First-principles data

Within r2SCAN, RuPtAg [P4/nmm] is found to have a shortest Ru–Ru distance of 2.61 Å, a shortest Ag–Ag distance of 2.74 Å and a nearest-neighbour Ru–Pt distance of 2.74 Å.

Within r2SCAN+rVV10 shifted to the HSE06 gap, K2AcUS4 [P2/m, #10] is found to have a refractive index nb at 589 nm of 1.79, a refractive index at 589 nm for light polarized at 7° to a of 2.05 and a RI at 589 nm (close to the ab-plane normal) of 2.08.

Sc6IrPd5 [Cmmm] was studied in r2SCAN, where its reflectance dip wavelength equals 420 nm and its R_min at the reflectivity dip equals 24 %.

Within r2SCAN, Eu2Ge [Pnma, #62] is found to have a europium 5d density of states at the Fermi energy per eV per europium atom of 0.080, a europium 4f density of states at the Fermi energy per eV per europium atom of 0.19, a germanium 4s density of states at the Fermi energy per eV per germanium atom of 0.003 and a germanium 4p density of states at the Fermi energy per eV per germanium atom of 0.084.

AuIn2PuO8 [C2/m, #12] was studied in r2SCAN+U, where its nearest-neighbour Pu–O distance equals 1.82 Å, its nearest-neighbour Au–O distance equals 1.98 Å and its nearest-neighbour In–O distance equals 2.12 Å.

Within r2SCAN+rVV10, Cr2(NH3)6(NH2)3I3 [P6_3/mmc, #194] is found to have a nearest-neighbour N–H distance of 1.02 Å, a nearest-neighbour Cr–N distance of 2.02 Å and a nearest-neighbour H–I distance of 2.79 Å.

Y3Co4Si4 [Immm, #71] was studied in r2SCAN, where its average net Bader charge per Y atom equals 1.71 e, its average net Bader charge per Co atom equals -0.77 e and its average net Bader charge per Si atom equals -0.51 e.

La2Pt4AuGa3 [P-4m2] was studied in r2SCAN, where its reflectance dip wavelength equals 430 nm and its R_min at the reflectivity dip equals 42 %.

Within r2SCAN, Ti3NbCo2 [P4/mmm, #123] is found to have a mean atomic volume of 14.8 A^3/atom.

RbK2Hg2Br7 [I4/mmm, #139] was studied in r2SCAN+rVV10, where its electron occupation of the 4p subshell per rubidium atom equals 6.0, its band center ε_4p − E_VBM of occupied Rb states equals -9.96 eV, its electron occupation of the 3p subshell per potassium atom equals 6.0, its band center ε_3p − E_VBM of occupied K states equals -12.88 eV, its electron occupation of the 5d subshell per mercury atom equals 10 and its band center ε_5d − E_VBM of occupied Hg states equals -6.05 eV.

Within r2SCAN, Co2AgSn4 [R-3m, #166] is found to have a shear modulus G of 42.9 GPa, an E-modulus of 112 GPa, a Poisson's ratio of 0.31, a crystal density of 8.50 g/cc, a bulk modulus (K) of 96.1 GPa and an elastic anisotropy index Aᵁ of 0.24.

Within HSE06, Y6Si2TeS3 [C2/m, #12] is found to have a calculated energy gap of 0.00 eV.